Computed values

optB86b-vdW run on CaZn2AlGa in F222 (remark: doubtful: it includes the strain energy of another functional's geometry) finished: energy of mixing from CaZn2Al2 and CaZn2Ga2 in the I4/mmm structure = -1.032 meV/atom